## D019 Ti3In [P6_3/mmc]
PET-OMat-S (machine-learned potential) results
volume: 18 Å3/atom

## Ge1 Pt5 Si3 [Amm2]
LDA results
remark: doubtful: it includes the strain energy of another functional's geometry
E_form: -0.3 eV atom⁻¹

## ordered Ba0.75Ca0.25 [Cmmm]
r2SCAN+SOC results
volume: 59 Å3/atom

## Al2Si2O7 [C2/m]
HSE06+BSE results
refractive index at λ = 589 nm from the Bethe–Salpeter equation: 1.783
experiment: Al2Si2O7 (high-pressure phase): refractive index = 1.757 (at 589 nm, mean index, synthesised above about 100 kbar, possible OH content)

## Bi1 Li1 Rb2 [Cmcm], biaxial ε∥ = +1%, (001) plane
DSH results
calculated minimum direct band gap: 1.380 eV

## O4 Pt1 Ru1 [Cmmm], at 6 gigapascals
PBEsol results
remark: without LO-TO splitting
maximum zone-center phonon frequency (no LO-TO splitting): 757 cm-1

## ordered W0.5Mo0.5Te0.75S0.75Se0.5 [Pm]
OFR2 results
harmonic mean of the directional hole effective masses: 1.179 m₀

## antiperovskite Li3SH
PBEsol results
volume: 11 Å3/atom

## bcc SF6 [Im-3m], at 2 GPa
HSE06+D3 results
crystal density: 2.821 g/cc
mean distance to the closest neighbouring atom: 1.559 Å
shortest center-to-vertex distance in the S coordination polyhedron: 1.559 Å
maximum first-shell bond length around sulfur: 1.559 Å
experiment: SF6 (phase not stated) at ambient pressure: density = 2.863 g/cm³ (77.95 K)

## TaWRu3Co3 [P4mm]
r2SCAN results
ρ(300 K): 16 micro-ohm cm

## Si2 Ta2 Ti1 [P4/mbm]
LDA results
volume: 15 Å3/atom

## Ag1 Na1 S1 [F-43m]
RPA@r2SCAN results
E_form: -0.7 eV atom⁻¹

## Sc4CSeS2 [P2/m]
HSE06 results
calculated band gap: 0.0 eV

## Al3 B2 P3 Sb2 [R3m]
rMS-RPBEl results
remark: doubtful: it includes the strain energy of another functional's geometry
E_form: -0.1 eV atom⁻¹

## Ag1 Cu1 Ga2 S1 Te3 [Cm], biaxial ε∥ = +1.5%, (001) plane
PBEsol results
min. optical phonon freq. at Γ (imag. as negative): 42.88 cm-1

## Cu1 Ni1 Ta1 [P-6m2]
PBEsol results
direction-averaged ρλ: 7.737 10⁻¹⁶ Ω m²
resistivity–mean free path product in the basal plane: 8.682 10⁻¹⁶ Ω m²
ρ0 × λ (∥ c): 6.354 10⁻¹⁶ Ω m²
Hill-averaged Poisson ratio: 0.334
longitudinal wave speed cL in a polycrystal: 5.010 km/s
vt (polycrystal): 2.503 km/s